Calculated properties

HSE06 ΔSCF on r²SCAN geometries gives an O atom (neighbours Ga at 1.88 Å (which has 4 O), Ga at 1.91 Å (5 O), Ga at 2.07 Å (5 O)) in amorphous ternary oxide containing indium and gallium in a mole ratio of 1 to 5 (pristine structure from quench run 3) (remark: not checked against measurements; a learned potential made the glass) an O 1s core-level shift (CLS) from the mean O binding energy in the pristine film of -0.10 eV.
r2SCAN meta-GGA gives B on Ga's site next to a vacancy of N in wurtzite GaN (space group P63mc) (net spin 0 μB at charge +3 and 1 μB at charge +2) (remark: one charge is never the lowest (negative U); such barriers missed their lab check, and real ones can be far lower) a non-radiative electron-capture barrier by Marcus theory, starting from charge state +3 of 0.36 eV, a classical activation energy for hole capture at charge +2, from the CC diagram of 0.12 eV and a ΔEb for h⁺ capture (Marcus), initial charge state +2 of 0.12 eV.
rev-vdW-DF2 gives the reaction NiCp(NO)* + H* → Ni(NO)* + CpH* on Al-terminated NiAl(100) (remark: this method puts whole depositions too far uphill; an adsorbate's ring lies on the surface, and has nearly left its metal) a ΔrE for separately adsorbed species of -0.24 eV.
RPBE//r²SCAN+rVV10 predicts that the removal of one surface atom as IrO3(g) on Ir(111) + 15.7 O/nm² (adsorbed on the bare surface) (periodic surface cell, 0.76 nm² in area) (remark: not checked against measurements; a rebuilt layer, which a real surface needn't reach; an upper bound) has an energy cost of removal at the easiest site found, with any ligands abstracted from the surface of 0.62 eV.
rev-vdW-DF2 predicts that Co_6 cluster on the clean m-ZrO₂(1̄11) surface (unreacted on the surface) (remark: the same calculation in r2SCAN+rVV10 missed its lab check; the flat form isn't level) has a total energy difference, heaped or upright configuration minus flat-lying configuration of -0.31 eV.
r2SCAN meta-GGA gives the (100) surface of VAl3 (space group I4/mmm) (D022 structure, 16.8 Å slab, relaxed in the 1×1 cell, cut between atomic planes 1.87 Å apart, with V and Al outermost on both sides, for the outermost Al atom) (remark: r2SCAN probably overstates the clean faces' magnetism) an outward displacement from the ideal bulk position of 0.08 Å, a lateral displacement relative to the bulk-terminated position of 0.04 Å, a net Bader charge of -0.06 e, a nearest-neighbor Al-Al distance of 2.686 Å and a local magnetic moment of 0.04 Bohr magnetons.
TASK gives interstitial H near the interface of amorphous HfO2 on amorphous SiO2 (1.8 Å into the amorphous HfO2 from interface 1, bonded to 1 O at charge +1, bonded to 2 Hf at charge -1) (remark: one site in one model; a metastable level in HSE06; the H stays a proton, with its electrons on the stack's own atoms; not converged with the cell's size; the same calculation in HSE06 missed its lab check) an ε(0/-1) − E_VBM, a-HfO₂ of 2.25 eV.
GGA-PBEsol gives H diffusion along the symmetrical [11̄0] tilt boundary (Σ = 3, (112) boundary plane) in body-centred cubic Mo (remark: the same calculation in r2SCAN missed its lab check) an energy of the segregated solute minus that at its most stable site in bulk Mo of -0.59 eV.
harmonic transition-state theory on RPBE//rev-vdW-DF2 predicts that cyclo[C(CHCHO)CHCHCHCH]* + O* → cyclo[C(CHCO)CHCHCHCH]* + OH* on Rh(100) has a log10 of the site-normalized forward rate constant in s⁻¹ at unit coverages, 200 °C of 1.6, a log10 of the site-normalized forward rate constant in s⁻¹ at unit coverages, 300 °C of 3.5, a log10 of the site-normalized forward rate constant in s⁻¹ at unit coverages, 400 °C of 4.8 and a common logarithm of the rate constant of the back reaction in s⁻¹ per site, at 300 °C and unit coverages of 2.6.
HSE06 hybrid DFT predicts that a Si vacancy near the SiO₂/Si(111) interface (d = 0.7 Å into Si from interface 2, site coordinated by 1 O and 3 Si atoms) (remark: one site in one model; one charge is only metastable; not converged with the cell's size; this method missed its lab check) has a (+1/0) charge transition level above the Si VBM of -0.06 eV, a CTL (+1/0) depth below the Si CBM of 1.19 eV, an ε(+1/0) − E_VBM, a-SiO₂ of 3.59 eV and an energy from the +1/0 transition level up to the amorphous SiO₂ CBM of 3.89 eV.
RPBE-D3//r²SCAN+rVV10 predicts that WCl5 adsorbed on fluorinated β-Ga2O3(010), with 2.9 terminal F and 8.7 bridging F per nm² (coverage 0.73 per nm², intact) (remark: not checked against measurements; the surface is metastable, as it has a lower form; at best metastable, as a reacted form is lower in r2SCAN+rVV10; a bond of the surface opens) has an adsorbate binding energy Eb (more negative = stronger binding) of -1.55 eV.
HSE06 on r²SCAN+rVV10 geometries gives layered hexagonal GaN alloyed with Zn and Zr (16.7% and 16.7% of the cation sublattice, respectively), flat layers imposed (pinned to the wurtzite polymorph's (0001) surface mesh, biaxial in-plane strain of +2%, cation disorder from a single Ga₃₂Zn₈Zr₈N₄₈ SQS) (remark: not checked against measurements) an energy referenced to the wurtzite film of 284.8 meV per formula unit.
B2GP-PLYP-D3(BJ)//ωB97X-D3(BJ) predicts that the gas-phase ion-pair formation e⁻ + MgCp(vinyl) → MgCp⁺ + C2H3⁻ + e⁻ (remark: not checked against measurements) has a 0 K thermochemical limit for the reaction of 9.05 eV.
PBEsol on HSE06 geometries predicts that the (Zr_Hf + Hᵢ) complex in m-HfO₂ (charge 0, spin 1/2, about C1 symmetry, nucleus: Zr with 7 O at 2.14 to 2.25 Å and 1 H at 2.34 Å, part of the defect and with the most spin) (remark: hardly checked against measurements for such a metal; this charge is never the stable one; the orbital term is left out, and may be large; the isotropic part lacks core polarization) has an axial hyperfine parameter b of ⁹¹Zr (defined by A∥ = a + 2b) of -12.1 MHz.
DD-r²SCAN gives O on C's site next to a vacancy of C in C (space group Fd-3m) (in its lowest form at each charge) (remark: the spin is unsure) an acceptor level (0/−) above Ev of 2.98 eV, a pressure coefficient of the (0/-1) charge transition level with respect to the valence band edge of 11 meV/GPa and a d[EC − ε(0/-1)]/dP of -6 meV/GPa.
PBE0-D3(BJ)/SMD//B3LYP-D4 predicts that solution-phase oxidation of the Si-Si linkage of Si(OH)₃-Si(GeH₃)₃ (a molecular cluster representing SiGe) by HO₂⁻ in water (extra explicit H2O: 3, etchant: 1 mol/L, reaction type: multistep oxidation) (remark: this method missed its lab check; the change with temperature is unreliable) has a log10(k_Eyring/s⁻¹) per bond at 80 °C with 1 mol/L etchant of 5.7.